{"formula": "Hf₂Ti₂CN₃", "sg": "R3m", "case": "+2% (0001) biaxial strain", "xc": "WC", "near-Fermi-level density of states (DOS, window half-width ≈ 0.2 eV) [states/eV per atom]": 0.385}